Computed values

When Pt cluster with 5 atoms on Rh(111) (lowest-energy 3D or upright configuration) is calculated with DFT-PBEsol, the shortest intracluster Pt–Pt distance is 2.59 Å, the distance to the nearest surface Rh atom is 2.54 Å, the net atomic charge summed over the cluster, Bader method is -0.52 e, the Hirshfeld net spin population N↑ − N↓ of the cluster is 0.0 μ_B and the adhesion energy of the cluster to the support, without cluster relaxation energy (positive = attractive) is 12.15 eV. We ran r2SCAN+rVV10 on a cluster of 5 platinum atoms on hydroxylated monoclinic HfO2(-111) with terminal and bridging OH densities of 2.3 and 2.3 per nm² (most stable flat-lying geometry) (remark: the flat form isn't level) and found that its shortest intracluster Pt–Pt distance is 2.46 Å, its distance to the nearest surface O atom is 2.05 Å, its net atomic charge summed over the cluster, Bader method is -0.20 e, its Hirshfeld net spin population N↑ − N↓ of the cluster is 1.9 μ_B and its adhesion energy of the cluster to the support, without cluster relaxation energy (positive = attractive) is 7.02 eV.